First-principles data

trigonal GaAlNAs(11-20) (space group P3m1) (5.4 Å film) was studied in r2SCAN (remark: doubtful: it includes the strain energy of another functional's geometry), where its E_surf equals 0.51 J m⁻². rhombohedral NaLiTaNbO6 (space group R3) was studied in MACE-MPA-0 (machine-learned potential), where its C44 equals 47.61 GPa, its frequency of the highest optical mode at Γ in the computed cell equals 896.0 cm^-1, its formation energy referenced to the R3 phases of Li2TaNbO6 and Na2TaNbO6 equals 17.70 meV/atom, its Poisson's ratio (Voigt–Reuss–Hill average) equals 0.259, its vL (polycrystal) equals 5.562 km s⁻¹ and its polycrystalline shear wave velocity equals 3.173 km s⁻¹. Within PBE+D3(BJ), the (110) surface of chalcopyrite AgGaS2 (space group I-42d) (10.0 Å film) is found to have a valence band maximum below the vacuum level of 5.92 eV. The (100) surface of YTaO4 (space group P21) (5.2 Å film) was studied in SevenNet-0 (machine-learned potential), where its E_surf equals 0.89 J m⁻². beta-platinous iodide(110) (10.3 Å film) was studied in PBE, where its valence band maximum below the vacuum level equals 5.30 eV. A S substitutional on Se (S_Se) (next to 3 Mo) in hexagonal TiMoSe4 (space group P-6m2) (1 in 16) was studied in PBE+D3(BJ), where its ΔE_sub equals -0.39 eV. orthorhombic HfZrN (space group Pmn2_1) was studied in r2SCAN, where its DOS near EF (about ±0.2 eV) equals 0.407 states/eV per atom. A neutral O vacancy (V_O) (site 2 of 2) in orthorhombic SiCO4 (space group C222_1) (24-atom cell) was studied in PBE, where its computed maximum gap around the Fermi energy equals 5.856 eV and its computed energy separation between the highest filled and lowest empty states equals 5.856 eV. A Te substitutional on Se (Te_Se) (site 2 of 3) in trigonal Ge5S7Se3 (space group P3m1) (1 in 12) was studied in PBE+D3(BJ), where its lattice parameter a equals 3.470 Å, its mean dopant-site bond length (CN = 3) equals 2.783 Å and its volume change per atom equals 0.608 %. Within PBE, orthorhombic Co2NiRuSi8 (space group Pmm2) is found to have a DOS near EF (about ±0.4 eV) of 0.370 states/eV per atom. Within PBEsol, monoclinic magnesium metasilicate(100) (space group C2/m) (12.6 Å film) is found to have an electron affinity (EA) of 3.39 eV. Within PET-OMat-S (machine-learned potential), gallium monoarsenide(110) (16.1 Å film) is found to have an E_surf of 0.55 J m⁻². As measured, the (110) surface of GaAs (F-43m) has a surface energy of 0.86 J/m² (zinc-blende, (110) face). monoclinic Y4Hf2TiSnO14 (space group C2/m) was studied in LDA (remark: doubtful: it includes the strain energy of another functional's geometry), where its formation energy referenced to the R-3m phases of Y4Ti3SnO14 and Y4Hf3SnO14 equals 1.593 meV/atom. Within PBEsol, a neutral H interstitial defect (H_i) in monoclinic Hf4ZrN5 (space group C2/m) (30-atom cell, from the pure elements) is found to have a ΔEf of 1.26 eV. Within LDA, a two-dimensional (2D) nanosheet of monoclinic MoSSe (space group Cm) (2 layers) is found to have a harmonic mean of the directional hole effective masses of 1.167 mₑ. Within rev-vdW-DF2, rhombohedral HfNbCN(11-20) (space group R3m) (6.3 Å film) (remark: doubtful: it includes the strain energy of another functional's geometry) is found to have an E_surf of 3.43 J m⁻².